Computed values

| compound | symmetry | theory | result | measured |
|---|---|---|---|---|
| PtTe | R-3m | r2SCAN meta-GGA | ρ_calc 11.34 g/cm^3; E_hull (compound itself excluded from the hull) -12 meV/atom; cohesive energy E_c 4.36 eV/atom; Fermi-level density of states 0.45 per eV per atom | - |
| N3ReTh2 | Immm | r2SCAN+rVV10 | ρ_calc 12.90 g/cm^3; cohesive energy E_c 7.31 eV/atom; Fermi-level density of states 0.218 per eV per atom | - |
| GeMoSi | I4mm | r2SCAN meta-GGA | ρ_calc 7.67 g/cm^3; E_hull (compound itself excluded from the hull) 51 meV/atom; cohesive energy E_c 4.98 eV/atom; Fermi-level density of states 0.07 per eV per atom | - |
| tetragonal O3W | P4/ncc | r2SCAN meta-GGA | ρ_calc 7.11 g/cm^3; E_hull (compound itself excluded from the hull) 5 meV/atom; cohesive energy E_c 6.43 eV/atom | O3W (P21/c): density = 7.16 g/cm³, cohesive energy = 2439.8 kJ/mol (standard enthalpy of atomisation at 298 K) |
| H4NiPd4Sc | Cmmm | r2SCAN meta-GGA | ρ_calc 8.90 g/cm^3; cohesive energy E_c 3.77 eV/atom; Fermi-level density of states 0.238 per eV per atom | - |
| Ca2CoMnO6 | R-3 | r2SCANh | ρ_calc 4.79 g/cm^3 | - |
| Li3GaF6 | C2/m | DFT (PBEsol) | ρ_calc 3.33 g/cm^3 | - |
| AlGa2Li | P4/mmm | DFT (PBEsol) | ρ_calc 4.60 g/cm^3; Fermi-level density of states 0.31 per eV per atom | - |
| LiCaFeAs2 | P4/nmm | DFT (PBEsol) | ρ_calc 5.01 g/cm^3; Fermi-level density of states 0.39 per eV per atom | - |
| AgAuH6Rb2 | I4/mmm | r2SCAN meta-GGA | ρ_calc 4.95 g/cm^3; E_hull (compound itself excluded from the hull) 7 meV/atom; cohesive energy E_c 2.34 eV/atom | - |
| CaNi2P2Sr | P-6m2 | r2SCAN meta-GGA | ρ_calc 4.53 g/cm^3; E_hull (compound itself excluded from the hull) 30 meV/atom; cohesive energy E_c 4.31 eV/atom; Fermi-level density of states 0.51 per eV per atom | - |
| Sc2HgH2 | I4/mmm | DFT (PBEsol) | ρ_calc 7.26 g/cm^3; Fermi-level density of states 0.30 per eV per atom | - |